| compound | case | method | remark | result |
|---|---|---|---|---|
| freestanding ZrO2 membrane with (001) faces and 6 cation layers, derived from the centrosymmetric Pbcn polymorph | indexed on a 5.0 × 5.6 × 5.2 Å cell, with 2 H2O taken up on each face per 28 Å² cell | LDA on r2SCAN+rVV10 geometries | the same calculation in r2SCAN+rVV10 missed its lab check; the Pbcn crystal isn't quite a minimum; it may have no barrier to the lower form; only metastable | surface energy (mean of both faces, relative to the crystal and free H2O at 0 K) -0.59 J/m2 |
| unsupported (110) nanosheet comprising 8 cationic layers of orthorhombic Pca21-HfO2 | polar axis c, with 1 HCl taken up on each face per 36 Å² cell | LDA on r2SCAN+rVV10 geometries | not checked against measurements | surface energy (mean of both faces, relative to the crystal and free HCl at 0 K) 0.64 J/m2; excess energy over the bulk monoclinic (P21/c) polymorph and free HCl molecules at 0 K 232.0 meV per cation; E_rel of the parent crystal (reference: bulk monoclinic P21/c) 48.6 meV per cation; adsorption energy per HCl relative to the bare film (negative if favorable) -2.798 eV |